First-principles data

formula, symmetry, functional, distance to the convex hull [meV/atom], cohesion energy [eV atom⁻¹], theoretical density [g/cc], formation energy with SOC [eV atom⁻¹]
Cd2PbSiAs4, "I-4, #82", r2SCAN+rVV10, 56, 2.96, 5.95, -0.097